First-principles data

harmonic transition-state theory on rev-vdW-DF2 run on CCHCO(a) → CHC(a) + CO(a) on the rhodium (211) surface (remark: this method missed its lab check on barriers) finished: decadic logarithm of the forward rate coefficient in s⁻¹ at 200 °C = 9.3, decadic logarithm of the forward rate coefficient in s⁻¹ at 300 °C = 10.0, decadic logarithm of the forward rate coefficient in s⁻¹ at 400 °C = 10.5, log10 of the backward rate constant in site⁻¹ s⁻¹ at 300 °C and unit coverages = -0.3